* MnCr$_{2}$O$_{8}$, neutral Mn antisite on the Cr site in a sheet, cell size N$_{atoms}$ = 33: DFT-PBEsol cell spin magnetic moment 10 μ_B, maximum site-projected spin moment 2.389 μ_B
* Ba3SrRu4O12 (Pm), Sc substituting for Ba (site 2 of 3), 1 in 6: DFT-PBEsol (remark: doubtful) cell spin magnetic moment 11.66 μ_B